First-principles data

[r2SCAN ΔSCF on r2SCAN+rVV10 geometries] α-cristobalite SiO2(101) surface with 4.9 single silanol groups per nm², C atom (in a molecule with no bond to the surface; bonded to 3 H and O; one of 2 alike) of intact adsorbed SiMe2(OMe)2, surface coverage 0.61 nm⁻² (remark: its lab check passed, but had no case like this): C 1s core ionization energy (relative to the vacuum level of the surface with no adsorbate, calibrated using one experimental peak) = 292.10 eV
[PBEsol ΔSCF on r2SCAN+rVV10 geometries] fluorinated monoclinic HfO2(-111), with 18.3 F per nm², C atom (bonded to 3 H and N; one of 2 alike) of intact adsorbed HNMe2, coverage 0.76 per nm² (remark: its lab check passed, but had no case like this; the surface is metastable, as it has a lower form; a bond of the surface opens): C 1s core ionization energy (relative to the vacuum level of the surface with no adsorbate, calibrated using one experimental peak) = 291.55 eV